Simulation summary

| formula | symmetry | system | functional | remark | result |
|---|---|---|---|---|---|
| GeZrO3 | Amm2 | - | PBE | without LO-TO splitting | ω_max(Γ) 599 cm⁻¹ |
| Co2SbAsS2 | P21 | biaxially strained by +1.6% in the (001) plane, cell otherwise fixed | PBE | - | calculated E_gap 0.45 eV |
| FeCoPdNi intermetallic | Pmmm | - | PBEsol | - | softest optical mode frequency at q = 0 (negative if unstable) 145.0 cm⁻¹ |
| CuGaAsBr | I212121 | - | PBE | - | lattice parameter along the a axis 5.847 angstrom; b lattice parameter 5.970 angstrom; unit cell dimension c 11.41 angstrom; mass per unit volume 4.803 g/cm³; mean NN distance 2.447 angstrom; smallest first-neighbour distance of copper 2.353 angstrom |
| hafnium niobium titanium oxide HfNbTi2O8 | Pmmm | -3.6% equibiaxial strain in (001) | optB88-vdW | - | DOS near E_F (about ±0.4 eV) 0.342 states/eV per atom |
| hafnium titanium vanadium oxide HfTi2VO8 | Pm | under uniaxial strain of +2.4% in the [100] direction | r2SCAN+D3(BJ)-ATM | - | magnetic moment 0.08 μB/atom |
| Al8P3NAs4 | R3m | - | PBEsol | doubtful | Voigt–Reuss–Hill shear modulus 39.38 GPa; E_VRH 102.0 GPa; elastic stiffness c11 138.8 GPa; elastic stiffness c12 65.70 GPa; elastic stiffness c13 43.13 GPa; elastic stiffness c33 165.2 GPa |
| HfTiZr2O8 | Immm | on the lattice of HfTiGe2O8 | r2SCAN | - | softest optical mode frequency at q = 0 (negative if unstable) -173.1 cm⁻¹ |